a-InGaZnO4 at a low density of 5.24 g/cm³, O atom (of a hydroxyl; neighbours Ga at 1.88 Å (which has 4 O), In at 2.15 Å (5 O); H at 0.966 Å; 0.97 Å from the defect) at interstitial H (charge +1; as a hydroxyl; nearest metals Ga at 2.4 Å, In at 2.6 Å, Zn at 3.2 Å, Zn at 3.4 Å and Ga at 3.8 Å) / HSE06 ΔSCF on r2SCAN geometries (remark: a learned potential made the glass; the structure isn't a minimum in HSE06; without the cell's charged background, about 0.2 eV higher per unit of positive charge) / core-level O 1s binding-energy shift (relative to its element's mean in the defect-free film): 2.06 eV
(101)-oriented α-cristobalite SiO2 with a single-silanol surface concentration of 4.9 × 10¹⁴ cm⁻², O atom (in C2F3O2; bonded to C, and to Si of the surface) of the adsorbed product of the step OH* + CF3COOH → O2CCF3* + H2O, 0.61 nm⁻² coverage / r2SCAN ΔSCF on r2SCAN+rVV10 geometries (remark: not checked against measurements; the product may have lower forms) / core-level O 1s binding-energy shift (relative to O bonded to C in gaseous CF3COOH): 0.10 eV / initial-state part of the O 1s shift (relative to O bonded to C in gaseous CF3COOH): 1.17 eV / final-state (screening) part of the O 1s shift (relative to O bonded to C in gaseous CF3COOH): -1.07 eV
hydroxylated m-HfO2(-111) with 2.3 terminal OH, 2.3 bridging OH and 2.3 H2O per nm², O atom (in CHO2; bonded to C, and to Hf of the surface) of reacted HCOOH (split into CHO2 (on Hf) and H (on O)), 0.76 nm⁻² coverage / r2SCAN ΔSCF on r2SCAN+rVV10 geometries (remark: not checked against measurements; other products may be lower) / core-level O 1s binding-energy shift (relative to O bonded to C in gaseous HCOOH): -1.94 eV / initial-state part of the O 1s shift (relative to O bonded to C in gaseous HCOOH): 0.04 eV / final-state (screening) part of the O 1s shift (relative to O bonded to C in gaseous HCOOH): -1.98 eV
Ru(0001), with a quarter layer of O in hcp hollows (2×2), O atom (in Cl3OW; bonded to W) of reacted WOCl4 (split into Cl3OW (on O and Ru) and Cl (on Ru)), coverage 0.99 per nm² / r2SCAN ΔSCF on r2SCAN+rVV10 geometries (remark: not checked against measurements; other products may be lower) / core-level O 1s binding-energy shift (relative to O bonded to W in gaseous WOCl4, after adding the adsorbate-free surface's work function): -3.57 eV / initial-state part of the O 1s shift (relative to O bonded to W in gaseous WOCl4, after adding the adsorbate-free surface's work function): -0.98 eV / final-state (screening) part of the O 1s shift (relative to O bonded to W in gaseous WOCl4, after adding the adsorbate-free surface's work function): -2.59 eV
SiO2/Si(001) stack (structure 3), O atom (bonded to 2 Si at 1.63 to 1.65 Å with an angle of 133°; 3.0 Å from the defect's centre; 1.4 Å into the amorphous SiO2 from the interface) at a Si dangling bond (backed by three Si, a centre of the Pb family) with P in place of the Si (charge 0; 0.8 Å into the Si from the interface) in a stack / r2SCAN ΔSCF on HSE06 geometries (remark: atoms' shifts narrowly missed their lab check; one small model of the interface) / core-level O 1s binding-energy shift (relative to the same atom without the defect): 0.04 eV
α-Al2O3 (space group R-3c), C on Al's site next to C on O's site, charge -1, atom: O with 1 C at 1.46 Å and 3 Al at 1.98 to 2.09 Å, 1.5 Å from the defect / HSE06 ΔSCF on r2SCAN geometries (remark: such values missed their lab check) / core-level O 1s binding-energy shift (relative to the perfect crystal): 0.81 eV
nitrided SiO2 on the 4H-SiC{0001} faces, O atom (bonded to 2 Si at 1.63 to 1.64 Å with an angle of 115°; 5.7 Å into the amorphous SiO2 from the interface at the C face (000-1) of 4H-SiC) in a stack / HSE06 ΔSCF (remark: atoms' shifts narrowly missed their lab check; one small model of the interface) / core-level O 1s binding-energy shift (relative to the mean line inside the amorphous SiO2): -0.03 eV
SiO2/Si0.75Ge0.25(001) stack with the Si0.75Ge0.25 coherently strained to silicon, O atom (bonded to 1 Si at 1.53 Å; 0.0 Å from the defect's centre; 5.4 Å into the amorphous SiO2 from the interface) at an O dangling bond (backed by one Si) (charge -1; 5.5 Å into the amorphous SiO2 from the interface) in a stack / r2SCAN ΔSCF on HSE06 geometries (remark: atoms' shifts narrowly missed their lab check; one small model of the interface; the alloy is an ordered stand-in) / core-level O 1s binding-energy shift (relative to the mean line inside the amorphous SiO2 without the defect): -5.37 eV